Calculated properties

compound	symmetry	functional	cell length a [Å]	c-axis lattice parameter [Å]	mass per unit volume [g/cm3]	average nearest-neighbor distance [Å]	shortest Sc–neighbor distance in the first coordination shell [Å]	maximum distance from Sc to its first-shell neighbors [Å]
Sc3S2	R-3m	r2SCAN	3.596	26.36	3.358	2.593	2.586	2.603